First-principles data

α-GaN, pair made of Ga-site Be and Ga-site Mn, charge +1, spin 1, about Cs symmetry, nucleus: Mn with 4 N at 1.72 to 1.84 Å, part of the defect and with the most spin; DD-PBE0 on HSE06 geometries (remark: not checked against measurements); manganese-55 quadrupolar coupling constant: -16.2 MHz